{"formula": "Tl₂SiSe₃", "sg": "No. 2", "xc": "r2SCAN and r2SCAN+rVV10", "static k value": 20}
{"formula": "BaNi2(AsO4)2", "sg": "R-3", "xc": "r2SCAN+U and HSE06", "position of the strongest infrared absorption band [1/cm]": 751, "highest infrared intensity among the vibrational modes [km/mol]": 2329, "combined IR intensity of all vibrational modes [km/mol]": 6475, "max. polar LO freq. [1/cm]": 908}
{"formula": "GeO", "sg": "P212121", "xc": "HSE06", "clamped-ion dielectric permittivity ε(∞)": 6.00, "refractive index": 2.45, "double refraction": 0.304, "optical reflectivity at photon energies below Eg": 0.176, "clamped-ion polarisability [Å³ per formula unit]": 4.60, "experiment": "GeO (amorphous): refractive index 1.78"}
{"formula": "InSbSe", "sg": "No. 8", "case": "T = 600 K", "xc": "r2SCAN+rVV10", "median heat-carrier speed in the most thermally conductive direction [km/s]": 1.3, "median τ of heat-carrying phonons along the κ_max direction [ps]": 9.6}
{"formula": "AgPN2", "sg": "I-42d", "case": "at 300 K", "xc": "r²SCAN", "frequency at which the normalised accumulated lattice thermal conductivity for 100 nm crystallites reaches 50% [1/cm]": 229, "frequency at which the normalised accumulated lattice thermal conductivity for 100 nm crystallites reaches 90% [1/cm]": 448}
{"formula": "wurtz-stannite Cu₂FeSiS₄", "xc": "r²SCAN", "square root of the per-axis mean-square displacement (MSD) of Cu at 298 K [Å]": 0.117, "square root of the per-axis mean-square displacement (MSD) of Fe at 298 K [Å]": 0.103, "square root of the per-axis mean-square displacement (MSD) of Si at 298 K [Å]": 0.084, "square root of the per-axis mean-square displacement (MSD) of S at 298 K [Å]": 0.091}
{"formula": "CsBeCrSe₃", "sg": "No. 63", "xc": "r2SCAN+rVV10", "first moment of the normalized cesium partial phonon density of states [1/cm]": 63, "first moment of the normalized beryllium partial phonon density of states [1/cm]": 432, "first moment of the normalized chromium partial phonon density of states [1/cm]": 211, "first moment of the normalized selenium partial phonon density of states [1/cm]": 146}
{"formula": "La₃(BO₃)S₃", "sg": "No. 2", "case": "T = 300 K", "xc": "r²SCAN", "lattice contribution to the thermal conductivity parallel to a [W/(m K)]": 3.2, "lattice thermal conductivity along the b axis [W/(m K)]": 2.4, "lattice part of the thermal conductivity along c [W/(m K)]": 2.7}